{"compound": "beta-Ga₂O₃", "space_group": "C2/m", "system": "Al in an interstitial position, charge state +3, free-carrier scattering neglected, directionally averaged", "method": "r2SCAN + T-matrix and Boltzmann transport", "remark": "this method missed its lab check on dopants that give free carriers; the defect's scattering is probably a little low", "κ_L at 300 K with 1 × 10¹⁷ defects/cm³ [W m⁻¹ K⁻¹]": 18.7, "lattice component of the thermal conductivity at 300 K with 1 × 10¹⁸ defects per cm³ [W m⁻¹ K⁻¹]": 18.6, "lattice heat conductivity for 1 × 10¹⁹ defects per cubic centimeter at 300 K [W m⁻¹ K⁻¹]": 17.5, "lattice thermal conductivity at 300 K for a defect concentration of 1 × 10²⁰ cm⁻³ [W m⁻¹ K⁻¹]": 12.5, "κ_L at 300 K with 1 × 10²¹ defects/cm³ [W m⁻¹ K⁻¹]": 6.25}
{"compound": "4H-SiC", "space_group": "P6₃mc", "system": "Si-site Nb, 4H, Si(k) site, neutral charge state, 1 unpaired electron, directionally averaged", "method": "r2SCAN + T-matrix and Boltzmann transport", "remark": "this method missed its lab check; leaves out scattering by the defect's spin or reorientation; rough, as its electronic state depends on the k-points; the force constants are rough", "κ_L at 300 K with 1 × 10¹⁷ defects/cm³ [W m⁻¹ K⁻¹]": 425, "lattice component of the thermal conductivity at 300 K with 1 × 10¹⁸ defects per cm³ [W m⁻¹ K⁻¹]": 397, "lattice heat conductivity for 1 × 10¹⁹ defects per cubic centimeter at 300 K [W m⁻¹ K⁻¹]": 301, "lattice thermal conductivity at 300 K for a defect concentration of 1 × 10²⁰ cm⁻³ [W m⁻¹ K⁻¹]": 153}
{"compound": "ZnInGaO4", "space_group": "R3m", "system": "Pb on Ga's site, ordered model, charge +1, no free-carrier scattering, 1e20 defects/cm³", "method": "r2SCAN + T-matrix and Boltzmann transport", "remark": "this method missed its lab check on dopants that give free carriers; the defect's scattering is probably a little low; the real, disordered material conducts heat much less well", "300 K lattice thermal conductivity k_⊥c [W m⁻¹ K⁻¹]": 20.0, "κ_ph(300 K) along c [W m⁻¹ K⁻¹]": 14.3}